Simulation summary

Nb_Hf (site 2 of 2) in trigonal Hf2N6TaZr3 (P3m1, No. 156) (16.7% Nb-doped) was studied in AM05, where its density of states within about 0.4 eV of the Fermi level equals 0.312 states/eV per atom.

Within PBE, neutral V_Si (next to 5 Si and 5 Ta) in monoclinic Ge2Si4Ta3 (C2, No. 5) (calculated in a cell of 27 atoms) is found to have a density of states within about 0.4 eV of the Fermi level of 0.315 states/eV per atom.

trigonal C2SiW (P3m1, No. 156) was studied in r2SCAN, where its density of states within about 0.4 eV of the Fermi level equals 0.356 states/eV per atom.

trigonal C4Ge4Si7Sn (P3m1, No. 156) was studied in r2SCAN, where its density of states within about 0.4 eV of the Fermi level equals 0.112 states/eV per atom.

Hf4TiC5 (C2/m) was studied in r2SCAN, where its density of states within about 0.4 eV of the Fermi level equals 0.131 states/eV per atom.

Within LDA, Re_Ta in hexagonal MoS4Ta (P-6m2, No. 187) (1/4 substitution) is found to have a density of states within about 0.4 eV of the Fermi level of 0.185 states/eV per atom.

Within LDA, trigonal Co4FeNi (P3m1, No. 156) (biaxially strained by +1% in the (0001) plane) is found to have a density of states within about 0.4 eV of the Fermi level of 1.233 states/eV per atom, a spin polarisation near the Fermi level of -23.67 % and a largest spin moment on one atom of 2.085 μB.

Neutral V_Zr in C15 Mo2Zr (calculated in a cell of 24 atoms) was studied in r2SCAN, where its density of states within about 0.4 eV of the Fermi level equals 0.787 states/eV per atom.

Within PBEsol, Al_Si (next to 6 Co, 1 Ni and 6 Si) in rhombohedral Co3NiSi4 (R3, No. 146) (25% Al-doped) (remark: doubtful: the average over energy may be far from the value at the Fermi level itself, and can even change the other way) is found to have a density of states within about 0.4 eV of the Fermi level of 0.441 states/eV per atom.

Cl_S in hexagonal MoS2Se2Ta (P-6m2, No. 187) (1/8 substitution) was studied in rev-vdW-DF2, where its density of states within about 0.4 eV of the Fermi level equals 0.343 states/eV per atom.

Within r2SCAN, Sb substituting for Te (next to 3 Cd and 3 Mg) in CdMg4SeTe4 (R-3m) (1 in 12) is found to have a density of states within about 0.4 eV of the Fermi level of 0.168 states/eV per atom.

Pt substituting for Ni in Ni2Cu3 (R-3m) (25% Pt) was studied in PBEsol, where its density of states within about 0.4 eV of the Fermi level equals 0.794 states/eV per atom and its spin polarisation near the Fermi level equals -13.37 %.

Neutral V_Sb (5-fold site) in tetragonal CuSb3Zr2 (P-4m2, No. 115) (calculated in a cell of 24 atoms) was studied in PBE, where its density of states within about 0.4 eV of the Fermi level equals 0.637 states/eV per atom.

Within LDA, a free-standing 2D crystal of niobium diselenide (in-plane strain ε_xx = ε_yy = +0.5%) is found to have a density of states within about 0.4 eV of the Fermi level of 0.713 states/eV per atom.

Within r2SCAN, rhombohedral silver bismuthate (R-3, No. 148) is found to have a density of states within about 0.4 eV of the Fermi level of 0.650 states/eV per atom.

Within LDA, monoclinic HfTaTe4 (P2/m, No. 10) is found to have a density of states within about 0.4 eV of the Fermi level of 0.501 states/eV per atom.

Within LDA, S_C in trigonal CHf2N2Ti (P3m1, No. 156) (1/4 substitution) is found to have a density of states within about 0.4 eV of the Fermi level of 0.311 states/eV per atom.

Within PBEsol, Zn_Ga in cubic Ag3Ga (Pm-3m, No. 221) (1/8 substitution) (remark: doubtful) is found to have a density of states within about 0.4 eV of the Fermi level of 0.335 states/eV per atom.

Within PBE, Sr_Ba in rhombohedral BaCClHf (R3m, No. 160) (14.3% Sr-doped) is found to have a density of states within about 0.4 eV of the Fermi level of 0.362 states/eV per atom.

A neutral C vacancy in ZrHfCN (P4/mmm) (32-atom cell) was studied in PBE, where its density of states within about 0.4 eV of the Fermi level equals 0.245 states/eV per atom.

Neutral O_i in tetragonal N2TiZr (P4/mmm, No. 123) (calculated in a cell of 32 atoms) was studied in PBEsol, where its density of states within about 0.4 eV of the Fermi level equals 0.396 states/eV per atom.

Se_Br in cubic potassium hexabromoosmate (Fm-3m, No. 225) (1/24 substitution) was studied in LDA (remark: doubtful: the result may have an error that comes from the set-up or the analysis), where its density of states within about 0.4 eV of the Fermi level equals 0.524 states/eV per atom.

Au substituting for Pt in PtTe (R-3m) (1 in 14) was studied in PBE+D3(BJ), where its density of states within about 0.4 eV of the Fermi level equals 0.449 states/eV per atom.

Nb_Ti in hexagonal MoS4Ti (P-6m2, No. 187) (1/4 substitution) was studied in PBE+D3(BJ), where its density of states within about 0.4 eV of the Fermi level equals 0.301 states/eV per atom.

Within LDA, neutral Al_Ir in orthorhombic Al3IrRh2 (Cmmm, No. 65) (calculated in a cell of 24 atoms) is found to have a density of states within about 0.4 eV of the Fermi level of 0.329 states/eV per atom.

Zn substituting for Ge in Al6SiGe (P-6m2) (16.7% Zn) was studied in PBE+D3, where its density of states within about 0.4 eV of the Fermi level equals 0.393 states/eV per atom.

orthorhombic HfN2Ti (Pmmn, No. 59) was studied in PBE, where its density of states within about 0.4 eV of the Fermi level equals 0.346 states/eV per atom.

Neutral C_i in trigonal C2MoNb (P-3m1, No. 164) (calculated in a cell of 36 atoms) was studied in rev-vdW-DF2, where its density of states within about 0.4 eV of the Fermi level equals 0.523 states/eV per atom.

Within r2SCAN, Zn_Al in hexagonal AlNTi2 (P63/mmc, No. 194) (1/8 substitution) is found to have a density of states within about 0.4 eV of the Fermi level of 0.433 states/eV per atom.

Within PBEsol, Hf substituting for Y in rock-salt YSb (Fm-3m) (1 in 16) is found to have a density of states within about 0.4 eV of the Fermi level of 0.192 states/eV per atom.

Within BLYP, orthorhombic O8TaTi2V (Immm, No. 71) is found to have a density of states within about 0.4 eV of the Fermi level of 0.321 states/eV per atom, a spin polarisation near the Fermi level of 86.61 %, a largest spin moment on one atom of 1.649 μB and an energy of mixing from TaTiO4 and VTiO4 in the Cmmm structure of -65.77 meV/atom.

trigonal titanium disulfide (P-3m1, No. 164) was studied in PBE+D3(BJ), where its density of states within about 0.4 eV of the Fermi level equals 0.216 states/eV per atom.